Calculated properties

monoclinic hafnia, Hf-site Sn (SnHf), lowest-energy configuration for each charge state
functional: DD-r2SCAN
remark: not checked against measurements
(2−/0) charge transition level above the VBM: 5.22 eV
pressure coefficient of the (0/-2) transition level relative to the valence band maximum: 53 meV/GPa
∂(E_CBM − ε(0/-2))/∂P: -45 meV/GPa

romarchite (tin monoxide), Sn-site Ag (AgSn)
functional: HSE06 + a hydrogenic model with r2SCAN's band mass
remark: an unsure finite-size correction; less sure for a partly filled d or f shell; this method missed its lab check
acceptor ionization energy (−/0): 0.11 eV
(−/0) charge transition level below the CBM: 0.23 eV

HZO [No. 65], O-site Si (SiO), Wyckoff site 4g with 1 Hf and 2 Zr neighbors at an average distance of 2.10 Å
functional: r2SCAN with HSE06 band edges
remark: the host's gap may be too narrow
(0/4+) charge transition level above the VBM: 4.07 eV
(0/4+) charge transition level below the CBM: 1.23 eV

substitutional N at the O site in a-InGaZnO with In:Ga:Zn = 5:1:6, mean of the values at the individual sites
functional: r2SCAN
remark: a learned potential made the glass; not checked against measurements, and a related check on crystals missed
(−/+) charge transition level above the VBM: 0.74 eV

4H-SiC [P63mc], Ta on Si's site, on the quasi-cubic site of Si, net spin 0 μB at charge +1 and 1 μB at charge 0
functional: r2SCAN
remark: this method missed its lab check
(0/+) charge transition level above the VBM: 2.17 eV
donor ionization energy (0/+): 0.44 eV

indium gallium zinc oxide [No. 160], Ga-site Li (LiGa)
functional: HSE06
remark: the host's gap may be too narrow
(2−/−) charge transition level above the VBM: 1.61 eV
(2−/−) charge transition level below the CBM: 1.45 eV

alpha-quartz germania, B at an interstitial site (B_i)
functional: r2SCAN with HSE06 band edges
remark: a lower state may be missing; not converged with the cell's size; an unsure finite-size correction; the host's gap may be too narrow; the carriers probably lie mostly on the host's atoms; the guest may have taken a host atom's site
(+/3+) charge transition level above the VBM: 2.15 eV
(+/3+) charge transition level below the CBM: 3.34 eV

wurtzite aluminum nitride [No. 186], H at an interstitial site (H_i), net magnetization 0 μB (q = +1), 1 μB (q = 0), metastable geometry for q = 0
functional: HISS
remark: one charge is never the lowest (negative U); this method missed its lab check
(0/+) charge transition level above the VBM: 5.64 eV
donor ionization energy (0/+): 0.98 eV